Calculated properties

Q: What does MACE-MPA-0 (machine-learned potential) give for barium aluminum tantalate (Ba2AlTaO6) (space group P4/mmm, #123) (-1% (001) biaxial strain)?
A: The E(ε) − E(0) is 2.371 meV/atom and the direction-averaged in-plane stress σip (positive for tension) is -2.879 GPa.